r²SCAN+rVV10 gives a free-standing (211) film of 5 cation layers cut from antipolar orthorhombic (Pbca) Hf0.5Zr0.5O2 (indexed on a 10.0 × 5.2 × 5.1 Å cell, Hf and Zr in alternate planes, bare) (remark: not checked against measurements) a surface stress fxx (x along the 7.29 Å cell edge, tensile > 0) of 3.79 N/m, a surface stress ⊥ 7.29 Å cell edge (+ tensile, − compressive) of 3.84 N/m and a magnitude of the surface shear stress along the 7.29 Å cell edge of 0.13 N/m.